Relaxed structures from a DFT study of Cd on Ga's site at the Ga core of the 30° Shockley partial in GaAs (F-43m)

They can include metastable forms and reference structures, such as a clean host or a free molecule. Learned potentials proposed many of the starting structures, and made any amorphous part.

The defect in the dipole's cell (As288CdGa287, net moment 1 μB), relaxed in r2SCAN:
576
Lattice="21.4436 -19.6645 0.9696 20.3312 19.6645 -0.8532 0 0 16.0337" pbc="T T T"
As 12.492 9.398 -0.357
Ga 28.723 10.229 -0.287
As 17.194 6.129 -0.184
Ga 26.452 6.948 -0.191
As 19.487 9.394 -0.166
As 26.425 9.395 -0.204
Ga 14.826 10.205 -0.236
Ga 21.802 10.209 -0.157
As 14.853 12.667 -0.212
Ga 24.115 13.481 -0.151
As 21.91 2.851 -0.063
Ga 17.259 3.677 -0.118
Ga 24.209 3.672 -0.08
As 24.15 6.124 -0.144
Ga 19.512 6.94 -0.149
As 21.804 12.663 -0.127
Ga 17.183 13.483 -0.14
As 17.245 15.94 -0.063
As 24.136 15.933 -0.08
Ga 15.214 0.407 0.045
Ga 19.575 16.776 -0.03
As 12.967 -0.46 0.112
Ga 22.033 0.4 0.054
Ga 12.989 -2.92 0.276
Ga 26.835 -2.876 0.261
As 29.284 -6.953 0.412
As 31.626 -3.609 0.423
Ga 10.733 -6.303 0.465
Ga 31.613 -6.091 0.509
As 10.757 -3.896 0.47
As 8.393 -7.005 0.595
Ga 6.103 -2.9 0.723
Ga 33.987 -2.809 0.838
As 6.139 -0.429 0.881
Ga 3.9 0.44 0.965
As 41.201 -0.424 1.088
Ga 38.922 0.417 1.137
As 34.139 -0.354 1.204
As 4.22 2.883 1.201
Ga 6.587 3.677 1.277
As 6.636 6.137 1.374
Ga 34.485 3.752 1.485
As 34.526 6.192 1.527
Ga 8.982 6.921 1.557
Ga 11.326 10.242 1.621
As 11.428 2.805 1.676
As 32.18 3.013 1.676
As 13.689 6.124 1.721
Ga 29.888 7.038 1.699
As 29.884 9.465 1.708
As 9.583 -0.625 1.767
Ga 13.744 3.666 1.795
As 27.614 6.145 1.808
Ga 16.016 6.939 1.805
As 16.001 9.395 1.78
As 22.961 9.392 1.844
Ga 18.324 10.21 1.835
Ga 25.269 10.21 1.809
As 25.264 12.658 1.836
As 18.436 2.856 1.912
As 25.373 2.858 1.932
Ga 20.744 3.672 1.929
Ga 27.666 3.69 1.873
As 20.68 6.125 1.865
Ga 22.99 6.94 1.86
As 18.339 12.666 1.865
Ga 20.659 13.486 1.888
As 30.02 -0.412 2.01
Ga 11.773 0.388 2.046
As 20.707 15.942 1.964
Ga 23.024 16.775 1.952
As 16.302 -0.417 2.096
As 23.187 -0.425 2.081
Ga 18.592 0.407 2.066
Ga 25.469 0.405 2.067
As 18.726 -16.785 2.19
Ga 21.041 -15.954 2.165
As 21.106 -13.5 2.246
As 21.036 -3.689 2.198
Ga 16.415 -2.869 2.21
Ga 23.343 -2.876 2.207
Ga 16.499 -12.663 2.302
Ga 23.427 -12.685 2.261
As 16.502 -10.216 2.33
As 23.447 -10.229 2.291
Ga 18.811 -9.404 2.288
Ga 25.772 -9.42 2.339
As 18.786 -6.953 2.274
As 25.761 -6.962 2.314
Ga 14.162 -6.155 2.342
Ga 21.096 -6.141 2.261
As 14.126 -3.706 2.292
As 28.039 -3.688 2.303
Ga 30.356 -2.83 2.344
Ga 28.085 -6.146 2.388
Ga 9.563 -3.013 2.404
Ga 32.154 0.665 2.353
As 30.447 -10.266 2.488
Ga 11.879 -9.435 2.461
As 11.87 -7.002 2.484
As 32.789 -6.945 2.544
Ga 7.237 -6.194 2.617
Ga 35.13 -6.156 2.745
As 7.252 -3.753 2.673
As 35.185 -3.694 2.817
Ga 7.496 0.402 2.773
Ga 37.543 -2.891 2.917
As 2.819 -0.425 2.965
Ga 0.546 0.422 3.014
As 37.778 -0.435 3.117
Ga 35.499 0.377 3.175
As 7.802 2.821 3.268
As 35.617 2.86 3.435
Ga 10.179 3.585 3.609
As 10.164 6.071 3.59
Ga 33.378 7.002 3.551
Ga 31.079 3.861 3.696
As 31.048 6.274 3.686
Ga 12.492 6.924 3.699
As 12.495 9.4 3.65
Ga 28.728 10.249 3.73
As 14.934 2.853 3.842
As 17.192 6.125 3.825
Ga 26.455 6.959 3.814
As 19.489 9.395 3.843
As 26.429 9.408 3.806
Ga 14.826 10.212 3.77
As 14.849 12.676 3.789
As 21.914 2.855 3.948
As 28.84 2.869 3.862
Ga 17.253 3.671 3.895
Ga 24.213 3.677 3.928
As 24.154 6.13 3.867
Ga 19.51 6.94 3.861
Ga 21.806 10.214 3.852
As 21.816 12.669 3.881
Ga 17.181 13.484 3.871
Ga 24.13 13.493 3.858
As 24.179 15.948 3.924
Ga 28.912 0.392 4.035
As 17.238 15.941 3.95
Ga 19.569 16.774 3.982
As 12.79 -0.438 4.132
As 19.758 -0.416 4.081
As 26.63 -0.421 4.09
Ga 15.09 0.406 4.064
Ga 22.047 0.405 4.075
As 22.185 -16.782 4.159
Ga 17.581 -15.956 4.211
Ga 24.518 -15.954 4.181
As 17.574 -3.687 4.219
As 24.526 -3.693 4.233
Ga 19.874 -2.868 4.192
As 17.641 -13.5 4.287
As 24.586 -13.499 4.266
Ga 19.953 -12.68 4.258
Ga 26.921 -12.692 4.337
As 19.966 -10.224 4.289
Ga 15.349 -9.403 4.345
Ga 22.283 -9.41 4.291
As 15.326 -6.957 4.338
As 22.264 -6.956 4.274
Ga 17.629 -6.138 4.278
Ga 24.583 -6.147 4.303
Ga 12.945 -2.887 4.281
Ga 26.84 -2.868 4.271
As 13.048 -10.231 4.436
As 26.95 -10.228 4.355
As 29.295 -6.94 4.416
As 31.654 -3.588 4.412
Ga 29.284 -9.416 4.465
Ga 10.684 -6.148 4.473
Ga 31.624 -6.076 4.508
As 10.653 -3.689 4.475
As 8.385 -6.976 4.611
Ga 6.167 -2.893 4.727
Ga 34.039 -2.855 4.827
As 6.381 -0.432 4.825
Ga 4.073 0.414 4.928
Ga 32.258 0.658 4.853
As 41.166 -0.425 5.11
As 34.386 -0.432 5.209
Ga 38.888 0.419 5.158
As 4.249 2.871 5.199
Ga 6.606 3.662 5.272
As 6.649 6.129 5.369
Ga 34.517 3.77 5.457
As 34.539 6.205 5.531
As 32.237 2.984 5.638
Ga 8.99 6.918 5.56
Ga 11.327 10.244 5.627
As 11.4 2.799 5.692
As 13.682 6.116 5.732
Ga 29.897 7.023 5.71
As 29.887 9.456 5.719
Ga 13.725 3.653 5.811
Ga 27.668 3.694 5.844
As 27.616 6.147 5.812
Ga 16.01 6.935 5.812
As 15.999 9.394 5.785
Ga 18.324 10.209 5.843
Ga 25.265 10.21 5.82
As 18.433 2.857 5.921
As 25.378 2.859 5.94
Ga 20.741 3.674 5.937
As 20.677 6.126 5.874
Ga 22.986 6.942 5.867
As 22.958 9.393 5.854
As 18.343 12.666 5.871
As 25.26 12.657 5.851
Ga 20.664 13.489 5.893
As 30.264 -0.345 6.001
As 20.721 15.945 5.965
Ga 23.041 16.784 5.95
As 16.29 -0.417 6.068
As 23.209 -0.419 6.101
Ga 11.598 0.374 6.126
Ga 18.577 0.408 6.055
Ga 25.502 0.408 6.083
As 18.725 -16.783 6.196
Ga 21.043 -15.953 6.174
As 21.041 -3.683 6.211
Ga 16.399 -2.868 6.208
Ga 23.352 -2.87 6.218
As 21.106 -13.497 6.253
Ga 16.511 -12.655 6.306
Ga 23.428 -12.677 6.27
As 16.506 -10.208 6.341
As 23.452 -10.221 6.298
Ga 18.815 -9.398 6.298
Ga 25.78 -9.41 6.347
As 18.788 -6.947 6.286
As 25.776 -6.949 6.321
Ga 14.155 -6.147 6.34
Ga 21.1 -6.136 6.272
As 14.107 -3.698 6.283
As 28.075 -3.663 6.302
Ga 30.396 -2.788 6.33
Ga 11.874 -9.424 6.44
As 11.86 -6.988 6.442
Ga 28.104 -6.128 6.392
As 30.45 -10.267 6.493
As 32.79 -6.941 6.548
Ga 7.229 -6.186 6.64
Ga 9.532 -2.963 6.563
As 7.236 -3.752 6.716
Ga 35.134 -6.168 6.76
As 35.19 -3.707 6.838
Ga 37.542 -2.889 6.936
As 2.877 -0.416 6.916
Ga 7.407 0.406 6.931
As 9.577 -0.599 7.036
Ga 0.592 0.421 6.983
As 37.759 -0.428 7.161
Ga 35.498 0.456 7.205
As 7.767 2.837 7.294
As 35.625 2.906 7.439
Ga 10.154 3.581 7.623
As 10.157 6.068 7.602
Ga 33.379 7.014 7.551
Ga 31.078 3.769 7.653
As 31.073 6.209 7.681
Ga 12.486 6.924 7.707
As 12.492 9.4 7.658
Ga 28.72 10.244 7.734
As 17.191 6.13 7.834
Ga 26.451 6.949 7.821
As 26.425 9.398 7.813
Ga 14.828 10.203 7.778
As 14.856 12.664 7.797
As 14.938 2.846 7.85
As 28.823 2.895 7.866
Ga 17.247 3.677 7.901
Ga 24.21 3.677 7.931
As 24.148 6.128 7.874
Ga 19.508 6.943 7.87
As 19.486 9.397 7.853
Ga 21.802 10.214 7.861
As 21.808 12.668 7.892
Ga 17.186 13.483 7.877
Ga 24.119 13.491 7.868
As 24.154 15.944 7.939
Ga 29.027 0.455 7.975
As 21.91 2.853 7.954
As 17.252 15.942 7.957
Ga 19.587 16.776 7.987
As 12.896 -0.433 8.114
As 19.725 -0.414 8.087
As 26.731 -0.41 8.08
Ga 15.155 0.398 8.069
Ga 22.024 0.402 8.076
As 22.197 -16.782 8.161
Ga 24.531 -15.959 8.18
Ga 17.604 -15.945 8.223
As 17.556 -3.68 8.225
As 24.55 -3.681 8.238
Ga 19.86 -2.865 8.198
As 17.648 -13.491 8.296
As 24.592 -13.502 8.266
Ga 19.961 -12.674 8.267
Ga 26.928 -12.702 8.337
As 19.973 -10.22 8.296
Ga 22.29 -9.405 8.299
As 15.31 -6.949 8.345
As 22.276 -6.949 8.281
Ga 17.616 -6.132 8.286
Ga 24.597 -6.138 8.309
Ga 12.948 -2.887 8.291
Ga 26.873 -2.864 8.274
As 13.03 -10.208 8.44
As 26.952 -10.235 8.361
Ga 15.34 -9.397 8.352
As 29.293 -6.944 8.425
As 31.636 -3.603 8.421
Ga 29.285 -9.421 8.471
Ga 10.723 -6.249 8.487
Ga 31.622 -6.093 8.519
As 10.714 -3.844 8.492
As 8.392 -6.99 8.617
Ga 6.123 -2.868 8.746
Ga 34 -2.891 8.831
As 6.21 -0.405 8.914
Ga 3.956 0.425 8.976
As 41.23 -0.425 9.103
As 34.29 -0.426 9.165
Ga 38.953 0.422 9.152
As 4.226 2.877 9.217
Ga 6.589 3.67 9.289
As 6.639 6.133 9.387
Ga 34.549 3.78 9.48
As 34.536 6.212 9.535
Ga 32.226 0.67 9.636
Ga 8.984 6.916 9.57
Ga 11.324 10.24 9.637
As 11.413 2.794 9.699
As 32.227 3.052 9.695
As 13.684 6.121 9.738
Ga 29.902 7.014 9.694
As 29.889 9.448 9.712
Ga 13.725 3.66 9.811
As 27.619 6.146 9.818
Ga 16.009 6.939 9.822
As 15.997 9.397 9.799
Ga 25.265 10.209 9.825
As 9.509 -0.608 9.947
As 18.427 2.856 9.928
As 25.376 2.857 9.941
Ga 20.736 3.672 9.944
Ga 27.662 3.695 9.877
As 20.675 6.124 9.882
Ga 22.985 6.941 9.876
As 22.957 9.392 9.862
Ga 18.321 10.211 9.853
As 18.338 12.668 9.885
As 25.261 12.657 9.854
Ga 20.659 13.489 9.905
As 20.711 15.944 9.985
Ga 23.031 16.779 9.969
As 16.266 -0.415 10.118
As 23.222 -0.42 10.078
As 30.14 -0.405 10.095
Ga 11.693 0.365 10.094
Ga 18.562 0.406 10.083
Ga 25.519 0.406 10.054
As 18.738 -16.78 10.207
Ga 21.054 -15.953 10.181
As 21.043 -3.684 10.208
Ga 16.394 -2.865 10.228
Ga 23.354 -2.871 10.217
As 21.113 -13.498 10.26
Ga 16.514 -12.654 10.315
Ga 23.435 -12.682 10.275
As 16.505 -10.209 10.342
As 23.455 -10.224 10.305
Ga 18.816 -9.398 10.302
As 25.775 -6.953 10.329
As 18.79 -6.948 10.286
Ga 21.101 -6.136 10.274
As 14.1 -3.692 10.304
As 28.074 -3.672 10.322
Ga 25.781 -9.415 10.353
Ga 14.149 -6.142 10.359
Ga 28.103 -6.138 10.406
Ga 30.416 -2.863 10.388
As 30.447 -10.27 10.503
Ga 11.874 -9.423 10.474
As 11.857 -6.986 10.502
Ga 9.544 -2.958 10.474
As 32.786 -6.946 10.562
Ga 7.231 -6.187 10.637
As 7.247 -3.752 10.701
Ga 35.133 -6.178 10.759
As 35.189 -3.72 10.83
Ga 37.537 -2.889 10.931
Ga 7.524 0.397 10.905
As 2.84 -0.421 10.981
Ga 0.56 0.42 11.036
As 37.765 -0.424 11.113
Ga 35.507 0.456 11.201
As 7.78 2.835 11.301
As 35.618 2.911 11.468
Ga 10.156 3.579 11.62
As 10.161 6.067 11.611
Ga 33.384 6.998 11.569
Ga 31.041 3.828 11.742
As 31.056 6.248 11.684
Ga 12.488 6.922 11.716
As 12.491 9.398 11.669
Ga 28.732 10.235 11.738
As 17.186 6.122 11.843
Ga 26.456 6.955 11.829
As 26.429 9.403 11.819
Ga 14.822 10.213 11.79
As 14.842 12.677 11.816
As 14.923 2.846 11.858
As 28.809 2.88 11.889
Ga 17.244 3.667 11.912
Ga 24.211 3.676 11.939
As 24.154 6.128 11.879
Ga 19.505 6.938 11.878
As 19.486 9.393 11.86
Ga 21.802 10.211 11.869
As 21.812 12.667 11.899
Ga 17.174 13.489 11.887
Ga 24.126 13.49 11.874
As 24.171 15.946 11.948
As 21.913 2.853 11.957
As 17.226 15.948 11.971
Ga 19.56 16.777 11.998
As 19.761 -0.418 12.078
As 26.653 -0.426 12.086
Ga 15.06 0.399 12.104
Ga 22.052 0.403 12.067
Ga 28.927 0.431 12.091
As 22.187 -16.783 12.179
Ga 24.52 -15.957 12.195
Ga 17.599 -15.946 12.232
As 17.573 -3.688 12.226
As 24.532 -3.693 12.243
Ga 19.873 -2.869 12.201
As 12.748 -0.437 12.195
As 17.647 -13.49 12.305
As 24.585 -13.501 12.282
Ga 19.96 -12.676 12.272
Ga 26.92 -12.695 12.349
As 19.969 -10.221 12.303
Ga 22.286 -9.41 12.304
As 15.325 -6.958 12.345
As 22.266 -6.955 12.287
Ga 17.629 -6.138 12.291
Ga 24.586 -6.149 12.316
Ga 12.935 -2.883 12.311
Ga 26.851 -2.879 12.288
As 13.047 -10.234 12.443
As 26.948 -10.232 12.372
Ga 15.349 -9.403 12.358
As 29.291 -6.949 12.438
Ga 29.283 -9.424 12.48
Ga 10.68 -6.149 12.509
Ga 31.621 -6.092 12.536
As 10.643 -3.689 12.526
As 31.655 -3.606 12.466
As 8.385 -6.989 12.622
Ga 6.159 -2.901 12.747
Ga 34.053 -2.889 12.844
As 6.343 -0.437 12.896
Ga 4.048 0.417 12.976
As 34.424 -0.484 13.145
As 41.143 -0.422 13.121
Ga 38.854 0.417 13.182
As 4.24 2.875 13.221
Ga 6.592 3.681 13.288
As 6.641 6.14 13.392
Ga 34.518 3.816 13.51
As 34.553 6.24 13.556
Ga 8.985 6.92 13.576
Ga 11.324 10.24 13.647
Cd 32.219 0.605 13.708
As 11.38 2.779 13.721
As 32.22 3.139 13.707
Ga 29.902 7.008 13.724
As 29.89 9.442 13.725
Ga 13.717 3.639 13.827
As 13.674 6.106 13.75
As 27.613 6.149 13.828
Ga 16.004 6.929 13.83
As 15.994 9.389 13.805
Ga 25.266 10.203 13.834
As 18.437 2.855 13.933
Ga 27.647 3.7 13.893
As 20.679 6.123 13.889
Ga 22.989 6.938 13.883
As 22.958 9.389 13.869
Ga 18.319 10.206 13.859
As 25.256 12.65 13.866
As 18.336 12.664 13.887
Ga 20.657 13.486 13.909
As 25.364 2.855 13.952
Ga 20.744 3.671 13.95
As 20.707 15.942 13.982
Ga 23.025 16.78 13.966
As 29.991 -0.477 14.124
As 16.313 -0.424 14.075
As 23.195 -0.424 14.094
Ga 18.597 0.406 14.062
Ga 25.482 0.402 14.076
As 18.716 -16.787 14.222
Ga 21.036 -15.957 14.193
As 21.04 -3.686 14.22
Ga 16.412 -2.875 14.224
Ga 23.348 -2.875 14.228
As 21.1 -13.503 14.271
Ga 23.421 -12.686 14.285
Ga 16.523 -12.637 14.327
As 23.441 -10.232 14.314
Ga 18.821 -9.393 14.313
As 25.751 -6.976 14.339
As 18.791 -6.945 14.298
Ga 21.101 -6.137 14.285
As 14.123 -3.712 14.292
As 28.027 -3.721 14.331
Ga 11.62 0.37 14.254
As 16.512 -10.197 14.355
Ga 25.766 -9.43 14.364
Ga 14.164 -6.16 14.356
Ga 28.073 -6.17 14.415
Ga 30.341 -2.88 14.389
As 30.446 -10.267 14.512
Ga 11.879 -9.446 14.456
As 11.871 -7.013 14.454
As 32.784 -6.948 14.576
Ga 9.527 -3.011 14.632
Ga 7.229 -6.208 14.651
As 7.225 -3.772 14.735
Ga 35.124 -6.162 14.79
As 35.169 -3.702 14.884
As 2.836 -0.417 14.943
Ga 37.52 -2.885 14.957
Ga 0.555 0.421 15.003
Ga 7.339 0.426 14.984
As 37.705 -0.422 15.188
As 9.513 -0.618 15.259
Ga 35.415 0.43 15.254
As 7.755 2.848 15.312
As 35.598 2.894 15.473
Ga 10.149 3.592 15.644
As 10.152 6.074 15.621
Ga 33.37 7.011 15.585
Ga 31.049 3.815 15.731
As 31.049 6.245 15.726
Ga 12.486 6.922 15.725
As 14.948 2.847 15.864
As 28.803 2.884 15.888
As 19.738 -0.417 16.097
As 26.605 -0.427 16.113
Ga 28.865 0.43 16.05
As 22.186 -16.784 16.181
Ga 17.577 -15.954 16.245
Ga 24.519 -15.957 16.198
As 17.568 -3.687 16.24
Ga 19.869 -2.868 16.213
As 17.639 -13.497 16.317
As 24.584 -13.502 16.286
Ga 19.952 -12.681 16.286
As 19.966 -10.226 16.314
Ga 22.282 -9.414 16.317
As 22.262 -6.96 16.299
Ga 24.58 -6.152 16.328
Ga 17.624 -6.137 16.303
As 24.521 -3.697 16.256
Ga 26.92 -12.7 16.359
As 26.945 -10.237 16.381
Ga 15.343 -9.403 16.371
As 15.319 -6.957 16.361
As 13.033 -10.214 16.461
Ga 29.279 -9.425 16.491
